Computed values

According to ωB97X-D3(BJ), the transition state of the gas-phase protolysis RhCl3 + HCOOH → Rh(HCOO)Cl2 + HCl (triplet path) has an imag. freq. (abs. value) of 198 cm⁻¹, a Hirshfeld fragment charge (first reactant) of 0.13 e and a summed atomic spin populations Σρ_spin of the reactant 1 fragment of 1.91. According to hybrid DFT (HSE06), Pt on Si's site next to interstitial F in diamond cubic Si (Fd-3m) (charge 0, spin 1/2, about Cs symmetry, nucleus: Pt with 4 Si at 2.25 to 2.35 Å, part of the defect and with the most spin) (remark: transition-metal guests' couplings missed their lab check; sensitive to the k-mesh; much of the isotropic part may be the PAW potential's error; the orbital term is left out, and may be large) has a ¹⁹⁵Pt principal hyperfine coupling constant (smallest in magnitude) of 128 MHz, a ¹⁹⁵Pt hyperfine A-tensor eigenvalue of intermediate magnitude of -660 MHz, a ¹⁹⁵Pt principal hyperfine coupling constant (largest in magnitude) of -770 MHz and a core-polarization part of the isotropic ¹⁹⁵Pt hyperfine coupling of -70 MHz. According to optB88-vdW//r2SCAN+rVV10, the reaction NH2* + BuSH → SBu* + NH3 (BuSH = butanethiol) on amorphous Si<sub>2</sub>N<sub>2</sub>O (1.7 NH<sub>2</sub>/nm², 3.4 OH/nm², 3.4 NH/nm²) (1.18 nm² periodic slab model) (remark: not checked against measurements; its edge-sharing tetrahedra may be unusually reactive; one patch of a glass that a learned potential made; the slab has a lower form) has an E(separated products) − E(separated reactants) of -0.31 eV. According to r2SCAN+rVV10, bare W(110) following hydrogen adsorption, 28.3 × 10¹⁴ cm⁻² H added (in-plane supercell area: 0.85 nm2) has a ⟨q<sub>Bader</sub>⟩, added H, CN_W = 2 of -0.27 e and a mean length of the H-W bonds formed by added H with W coordination number 2 of 1.864 Å. At the optB86b-vdW on r2SCAN geometries level, aluminum diffusing by the vacancy mechanism in hexagonal tantalum nitride TaN (P-6m2) (occupying the Ta lattice site, associated with a missing Ta atom) (remark: the same calculation in r2SCAN missed its lab check; a structure wasn't relaxed in its final electronic state) shows a diffusion activation energy at constant vacancy concentration of 2.83 eV. According to DFT (r2SCAN), wurtzite GaN with Yb on 4.17% of the cation sites (stress-free, one quasi-random Ga46Yb2N48 cell) (remark: not checked against measurements) has a longitudinal bulk acoustic wave velocity along the c axis, open circuit of 7.71 km/s. According to PBE0-D3(BJ)//ωB97X-D3(BJ), the gas-phase dissociation ZrOBr2 → ZrOBr + Br (remark: not checked against measurements) has an energy required to break the bond at T = 0 K of 4.37 eV. According to DFT (r2SCAN), a Ga atom (neighbours O at 1.83, 1.85, 1.87 and 1.93 Å; nearest metal Zn at 3.19 Å; 2.29 Å from the defect) at interstitial H (charge 0; as H on metal; nearest metals Zn at 1.8 Å, Ga at 2.3 Å, Zn at 2.4 Å, Ga at 2.5 Å and Ga at 3.3 Å) in a-InGaZnO<sub>4</sub> model prepared by cooling at 270 K/ps (remark: a learned potential made the glass; the structure isn't a minimum in HSE06; this form is never the stable one in HSE06) has an integrated s spin density within the atom's PAW sphere of -0.003 electrons, a p component of the local spin magnetization in the PAW sphere of -0.005 electrons and an on-site d spin population (PAW sphere) of 0.001 electrons.